Simulation summary

Compound; Symmetry; Functional; Remark; Enthalpy of mixing ΔH_mix from the Pm end members GeSi₃C₃Sn and PbSi₃C₃Sn [meV atom⁻¹]
monoclinic PbGeSi₆C₆Sn₂; Pm, monoclinic; PBE; doubtful: the cell and its end members may not have kept one structure; 10.38